DFT results

With a collision-limit estimate on ωB97M-V//PBE0-D3(BJ), we obtain for the gas-phase reaction Zr(NMe2)3 → Zr(NMe2)2 + NMe2 (remark: not checked against measurements; spin-contaminated; a ground state's spin is unsure) a log10 of an upper bound on the high-pressure rate constant in s⁻¹ at 200 °C of -22.2, a log10 of an upper bound on the high-pressure rate constant in s⁻¹ at 300 °C of -15.0 and a log10 of an upper bound on the high-pressure rate constant in s⁻¹ at 400 °C of -9.9. Calculations on the gas-phase reaction SeCl → Se + Cl with a collision-limit estimate on CCSD(T)//PBE0-D3(BJ) (remark: not checked against measurements) yield a log10 of an upper bound on the high-pressure rate constant in s⁻¹ at 200 °C of -12.6, a log10 of an upper bound on the high-pressure rate constant in s⁻¹ at 300 °C of -7.8 and a log10 of an upper bound on the high-pressure rate constant in s⁻¹ at 400 °C of -4.4.